DFT results

At the B3LYP-D4/C-PCM with 12 explicit outer waters level, the aqueous [MoF4(OH)2]²⁻ ion (triplet state, octahedral geometry) shows an average Mo–F bond length of 2.025 Å, a mean Mo–O(hydroxido) bond length of 1.957 Å, a number of H-bonds donated to outer-shell waters of 2 and a number of hydrogen bonds donated to the solute by outer-shell water molecules of 7. According to B3LYP-D4/C-PCM with 12 explicit outer waters, [MoF3(OH)(H2O)2]- in aqueous media (octahedrally coordinated, quartet spin state) has an average Mo–F bond length of 2.072 Å, a mean Mo–O(hydroxido) bond length of 2.073 Å, a mean Mo–O(H2O) bond length of 2.182 Å, a number of H-bonds donated to outer-shell waters of 4 and a number of hydrogen bonds donated to the solute by outer-shell water molecules of 8. At the B3LYP-D4/C-PCM with 12 explicit outer waters level, [MoOF2(OH)(H2O)2] in water (doublet state, octahedral geometry) shows an average Mo–F bond length of 1.970 Å, a mean bond length ⟨Mo–O_oxo⟩ of 1.686 Å, a mean Mo–O(hydroxido) bond length of 1.941 Å, a mean Mo–O(H2O) bond length of 2.212 Å, a number of H-bonds donated to outer-shell waters of 5 and a number of hydrogen bonds donated to the solute by outer-shell water molecules of 4.